formula & space group & case & functional & wire-grid extinction ratio at 237 nm [dB] & wire-grid transmittance at 237 nm [%] \\
\hline
Ca2LaBiTe2 & P-3m1 & gap: HSE06, wavelength: 237, period: 100, width: 30, height: 150 & Meep, on r2SCAN with the gap of HSE06 & 33.9 & 41 \\